Simulation summary

Calculations on a Cl atom (bonded to 2 Ga of the surface) of the adsorbed product of the step HfCl4 → HfCl3* + Cl* on pristine β-Ga2O3(010) (coverage 0.73 per nm²) with r2SCAN+rVV10 (remark: the surface is metastable, as it has a lower form; the product may have lower forms) yield a minimum adsorbate–substrate bond length d(Cl–Ga) of 2.31 angstrom, a maximum Cl–Ga bond distance to the substrate of 2.38 angstrom and a vertical distance above the highest heavy atom of the adsorbate-free surface of 1.5 angstrom.